| formula | space group | system | theory | remark | result |
|---|---|---|---|---|---|
| platinum dialuminide (PtAl2) | Fm-3m | vacancy-assisted silicon migration, on Al's site, paired with a vacancy of Al | PBEsol on r2SCAN geometries | the same calculation in r2SCAN missed its lab check | activation energy of diffusion at a fixed vacancy concentration 1.31 eV |
| a single Nb adatom on Rh(100) | - | - | r2SCAN+rVV10 | this method missed its lab check on metal adatoms; the program warned about an electronic state; one such structure, met by chance | adsorption energy from the free atom, once it has entered or rearranged the surface -7.600 eV |